{"compound": "missing oxygen atom in amorphous Ga-Zn oxide with an Ga-to-Zn atomic ratio of 1:2", "system": "156-atom sample no. 7", "method": "HSE06 (relaxed in HSE06) + transition-state theory with r2SCAN prefactors", "remark": "a learned potential made the glass; not checked against measurements; corrected for the glass's own relaxation", "common logarithm of the defect's effective diffusion coefficient in cm² s⁻¹, 100 °C, E_F = E_C, trapping at charge 0 included": -21.9, "common logarithm of the defect's effective diffusion coefficient in cm² s⁻¹, 200 °C, E_F = E_C, trapping at charge 0 included": -17.0, "common logarithm of the defect's effective diffusion coefficient in cm² s⁻¹, 300 °C, E_F = E_C, trapping at charge 0 included": -13.8, "common logarithm of the defect's effective diffusion coefficient in cm² s⁻¹, 400 °C, E_F = E_C, trapping at charge 0 included": -11.7}
{"compound": "hydrogen interstitial in a-Ga₂O₃", "system": "180-atom sample no. 3", "method": "DD-PBE0 + transition-state theory with r2SCAN prefactors", "remark": "a learned potential made the glass; the activation energy is too high, to judge by measurements", "log D (base 10, D in cm²/s) for the +1 charge state at 100 °C": -18.7, "log D (base 10, D in cm²/s) for the +1 charge state at 200 °C": -15.0, "log D (base 10, D in cm²/s) for the +1 charge state at 300 °C": -12.6, "log D (base 10, D in cm²/s) for the +1 charge state at 400 °C": -11.0}
{"compound": "H_i in a-InGaZnO₄ (quench rate 3 K/ps)", "system": "mean over samples", "method": "HSE06 (relaxed in HSE06) + transition-state theory with r2SCAN prefactors", "remark": "a learned potential made the glass; the activation energy is too high, to judge by measurements", "log D (base 10, D in cm²/s) for the +1 charge state at 100 °C": -17.9, "log D (base 10, D in cm²/s) for the +1 charge state at 200 °C": -14.4, "log D (base 10, D in cm²/s) for the +1 charge state at 300 °C": -12.1, "log D (base 10, D in cm²/s) for the +1 charge state at 400 °C": -10.5}
{"compound": "missing oxygen atom in amorphous Ga-Zn oxide with an Ga-to-Zn atomic ratio of 5:1", "system": "174-atom sample no. 1", "method": "HISS + transition-state theory with r2SCAN prefactors", "remark": "a learned potential made the glass; not checked against measurements; corrected for the glass's own relaxation; a lower path may be missing", "log D (base 10, D in cm²/s) for the +2 charge state at 100 °C": -31.0, "log D (base 10, D in cm²/s) for the +2 charge state at 200 °C": -24.8, "log D (base 10, D in cm²/s) for the +2 charge state at 300 °C": -20.8, "log D (base 10, D in cm²/s) for the +2 charge state at 400 °C": -18.0}
{"compound": "missing oxygen atom in amorphous In-Zn oxide with an In-to-Zn atomic ratio of 1:5", "system": "150-atom sample no. 2", "method": "DD-PBE0 + transition-state theory with r2SCAN prefactors", "remark": "a learned potential made the glass; not checked against measurements; a lower path may be missing", "log D (base 10, D in cm²/s) for the +2 charge state at 100 °C": -24.4, "log D (base 10, D in cm²/s) for the +2 charge state at 200 °C": -19.3, "log D (base 10, D in cm²/s) for the +2 charge state at 300 °C": -16.0, "log D (base 10, D in cm²/s) for the +2 charge state at 400 °C": -13.7}
{"compound": "oxygen vacancy (V_O) in amorphous indium gallium zinc oxide with In:Ga:Zn = 2:3:1", "system": "174-atom sample no. 2", "method": "HISS + transition-state theory with r2SCAN prefactors", "remark": "a learned potential made the glass; not checked against measurements; the highest saddle's energy is only estimated; corrected for the glass's own relaxation", "log D (base 10, D in cm²/s) for the +2 charge state at 100 °C": -31.2, "log D (base 10, D in cm²/s) for the +2 charge state at 200 °C": -24.8, "log D (base 10, D in cm²/s) for the +2 charge state at 300 °C": -20.7, "log D (base 10, D in cm²/s) for the +2 charge state at 400 °C": -17.8}
{"compound": "an O vacancy in amorphous In-Ga-Zn oxide (In:Ga:Zn = 3:1:1)", "system": "168-atom sample no. 4", "method": "DD-PBE0 + transition-state theory with r2SCAN prefactors", "remark": "a learned potential made the glass; not checked against measurements; the highest saddle's energy is only estimated", "log D (base 10, D in cm²/s) for the +2 charge state at 100 °C": -17.8, "log D (base 10, D in cm²/s) for the +2 charge state at 200 °C": -14.4, "log D (base 10, D in cm²/s) for the +2 charge state at 300 °C": -12.2, "log D (base 10, D in cm²/s) for the +2 charge state at 400 °C": -10.6}
{"compound": "oxygen vacancy (V_O) in amorphous indium gallium zinc oxide with In:Ga:Zn = 2:1:2", "system": "161-atom sample no. 4", "method": "HISS + transition-state theory with r2SCAN prefactors", "remark": "a learned potential made the glass; not checked against measurements; corrected for the glass's own relaxation", "common logarithm of the defect's effective diffusion coefficient in cm² s⁻¹, 100 °C, E_F = E_C, trapping at charge 0 included": -25.6, "common logarithm of the defect's effective diffusion coefficient in cm² s⁻¹, 200 °C, E_F = E_C, trapping at charge 0 included": -20.4, "common logarithm of the defect's effective diffusion coefficient in cm² s⁻¹, 300 °C, E_F = E_C, trapping at charge 0 included": -17.0, "common logarithm of the defect's effective diffusion coefficient in cm² s⁻¹, 400 °C, E_F = E_C, trapping at charge 0 included": -14.6}
{"compound": "hydrogen interstitial (H_i) in amorphous In-Zn oxide with In:Zn = 5:1", "system": "174-atom sample no. 5", "method": "DD-PBE0 + transition-state theory with r2SCAN prefactors", "remark": "a learned potential made the glass; the activation energy is too high, to judge by measurements", "log D (base 10, D in cm²/s) for the +1 charge state at 100 °C": -18.7, "log D (base 10, D in cm²/s) for the +1 charge state at 200 °C": -14.8, "log D (base 10, D in cm²/s) for the +1 charge state at 300 °C": -12.3, "log D (base 10, D in cm²/s) for the +1 charge state at 400 °C": -10.5}
{"compound": "hydrogen interstitial (H_i) in amorphous In-Ga oxide with In:Ga = 2:1", "system": "mean over samples", "method": "HSE06 (relaxed in HSE06) + transition-state theory with r2SCAN prefactors", "remark": "a learned potential made the glass; the activation energy is too high, to judge by measurements", "common logarithm of the defect's effective diffusion coefficient in cm² s⁻¹, 100 °C, E_F = E_C, trapping at charge -1 included": -18.8, "common logarithm of the defect's effective diffusion coefficient in cm² s⁻¹, 200 °C, E_F = E_C, trapping at charge -1 included": -15.1, "common logarithm of the defect's effective diffusion coefficient in cm² s⁻¹, 300 °C, E_F = E_C, trapping at charge -1 included": -12.7, "common logarithm of the defect's effective diffusion coefficient in cm² s⁻¹, 400 °C, E_F = E_C, trapping at charge -1 included": -11.0}
{"compound": "an O vacancy in amorphous In-Ga-Zn oxide (In:Ga:Zn = 5:1:6)", "system": "mean over samples", "method": "DD-PBE0 + transition-state theory with r2SCAN prefactors", "remark": "a learned potential made the glass; not checked against measurements", "log D (base 10, D in cm²/s) for the +2 charge state at 100 °C": -18.2, "log D (base 10, D in cm²/s) for the +2 charge state at 200 °C": -14.6, "log D (base 10, D in cm²/s) for the +2 charge state at 300 °C": -12.3, "log D (base 10, D in cm²/s) for the +2 charge state at 400 °C": -10.7}
{"compound": "missing oxygen atom in amorphous In-Ga oxide with an In-to-Ga atomic ratio of 1:5", "system": "180-atom sample no. 4", "method": "r2SCAN + transition-state theory", "remark": "a learned potential made the glass; not checked against measurements; corrected for the glass's own relaxation", "log D (base 10, D in cm²/s) for the +2 charge state at 100 °C": -16.3, "log D (base 10, D in cm²/s) for the +2 charge state at 200 °C": -13.0, "log D (base 10, D in cm²/s) for the +2 charge state at 300 °C": -10.9, "log D (base 10, D in cm²/s) for the +2 charge state at 400 °C": -9.4}